{"compound": "gallium nitride (GaN)", "system": "Nb dopant on a Ga site, N↑ − N↓ equivalent to 1 μB at q = +1 and 2 μB at q = 0", "method": "r2SCAN", "remark": "one charge would lose its carrier to a band; from an extrapolated curve; such barriers missed their lab check, and real ones can be far lower", "Marcus barrier for electron capture in charge state +1 [eV]": 0.22, "Eb,p (classical, CC diagram, q = 0 before capture) [eV]": 1.50, "Eb (Marcus), hole capture, q = 0 [eV]": 1.79}
{"compound": "monoclinic IGZO (InGaZnO₄)", "space_group": "P2/m, no. 10", "system": "Li dopant on a Zn site, cation-ordered structure, total magnetic moment 1 μB for q = 0 and 0 μB for q = -1", "method": "HISS", "remark": "from an extrapolated curve; such barriers missed their lab check, and real ones can be far lower", "Marcus barrier for electron capture in charge state 0 [eV]": 0.27, "Eb,p (classical, CC diagram, q = -1 before capture) [eV]": 0.03, "Eb (Marcus), hole capture, q = -1 [eV]": 0.02}
{"compound": "silicon (Si)", "system": "Ni at an interstitial site adjacent to substitutional S, N↑ − N↓ equivalent to 0 μB at q = +2 and 1 μB at q = +1", "method": "DD-r2SCAN", "remark": "other motions may carry the capture; such barriers missed their lab check, and real ones can be far lower", "Marcus barrier for electron capture in charge state +2 [eV]": 1.27}
{"compound": "bixbyite indium oxide", "system": "Be dopant on an In site, indium site having 6 oxygen neighbours, mean distance 2.19 Å, excess of spin-up over spin-down worth 1 μB at charge 0 and 0 μB at charge -1", "method": "HISS", "remark": "the same atoms are lower as another defect; the host also self-traps holes; such barriers missed their lab check, and real ones can be far lower", "Eb (Marcus), hole capture, q = -1 [eV]": 0.03}
{"compound": "beta-gallium oxide", "system": "As dopant on an O site, 3-fold Ga-coordinated O site, mean distance 1.91 Å, total magnetic moment 0 μB for q = +3 and 1 μB for q = +2, metastable configuration for q = +3", "method": "r2SCAN", "remark": "it has rearranged away from the named sites; one charge is never the lowest (negative U); the host also self-traps holes; from an extrapolated curve; such barriers missed their lab check, and real ones can be far lower", "Eb (Marcus), hole capture, q = +2 [eV]": 0.00}
{"compound": "beta-silicon nitride", "system": "Au dopant on a Si site, N↑ − N↓ equivalent to 1 μB at q = -2 and 0 μB at q = -3", "method": "HISS", "remark": "such barriers missed their lab check, and real ones can be far lower", "Marcus barrier for electron capture in charge state -2 [eV]": 0.68, "Eb (Marcus), hole capture, q = -3 [eV]": 2.47}
{"compound": "germanium (Ge)", "system": "monovacancy adjacent to substitutional Sb, N↑ − N↓ equivalent to 2 μB at q = -1 and 1 μB at q = -2", "method": "DD-r2SCAN", "remark": "the spin is unsure; depends on the cell's size; such barriers missed their lab check, and real ones can be far lower", "Marcus barrier for electron capture in charge state -1 [eV]": 0.53, "Eb (Marcus), hole capture, q = -2 [eV]": 0.49}
{"compound": "alpha-quartz SiO2", "space_group": "P3221", "system": "Pb on Si's site, net spin 1 μB at charge -1 and 0 μB at charge -2", "method": "r2SCAN", "remark": "one vibration describes it poorly; such barriers missed their lab check, and real ones can be far lower", "Eb (Marcus), hole capture, q = -2 [eV]": 0.92}
{"compound": "baddeleyite-type hafnium oxide", "system": "N dopant on an O site, 3-fold Hf-coordinated O site, mean distance 2.08 Å, total magnetic moment 1 μB for q = +4 and 0 μB for q = +3, metastable configuration for q = +4", "method": "DD-r2SCAN", "remark": "it has rearranged away from the named sites; one charge is never the lowest (negative U); the host also self-traps holes; such barriers missed their lab check, and real ones can be far lower", "Eb (Marcus), hole capture, q = +3 [eV]": 0.01}
{"compound": "monoclinic ZrO2", "space_group": "P21/c", "system": "W on Zr's site, net spin 1 μB at charge +1 and 2 μB at charge 0", "method": "HSE06", "remark": "the host also self-traps holes; such barriers missed their lab check, and real ones can be far lower", "Eb (Marcus), hole capture, q = 0 [eV]": 1.71}
{"compound": "4H-silicon carbide", "system": "N at an interstitial site, M_tot = 1 μ_B at q = 0, M_tot = 0 μ_B at q = -1, metastable state at q = 0", "method": "HSE06", "remark": "the carrier changes its orbital on the way; such barriers missed their lab check, and real ones can be far lower", "Marcus barrier for electron capture in charge state 0 [eV]": 0.00, "Eb,p (classical, CC diagram, q = -1 before capture) [eV]": 0.60, "Eb (Marcus), hole capture, q = -1 [eV]": 0.06}
{"compound": "zinc-blende Si₀.₅Ge₀.₅", "space_group": "F4̄3m, no. 216", "system": "Hg dopant on a Si site, ordered alloy, total magnetic moment 2 μB for q = 0 and 1 μB for q = -1", "method": "DD-r2SCAN", "remark": "the spin is unsure; such barriers missed their lab check, and real ones can be far lower", "Marcus barrier for electron capture in charge state 0 [eV]": 1.33, "Eb (Marcus), hole capture, q = -1 [eV]": 0.18}
{"compound": "MgO", "space_group": "Fm-3m", "system": "P on O's site, net spin 0 μB at charge +3 and 1 μB at charge +2", "method": "HSE06", "remark": "it has rearranged away from the named sites; a lower electronic state was found; one charge is never the lowest (negative U); the carrier changes its orbital on the way; one vibration describes it poorly; such barriers missed their lab check, and real ones can be far lower", "Marcus barrier for electron capture in charge state +3 [eV]": 0.11, "Eb,p (classical, CC diagram, q = +2 before capture) [eV]": 0.10, "Eb (Marcus), hole capture, q = +2 [eV]": 0.02}
{"compound": "α-alumina", "space_group": "R3̄c, no. 167", "system": "interstitial O, N↑ − N↓ equivalent to 1 μB at q = +1 and 0 μB at q = 0", "method": "HISS", "remark": "the carrier changes its orbital on the way; such barriers missed their lab check, and real ones can be far lower", "Eb (Marcus), hole capture, q = 0 [eV]": 0.00}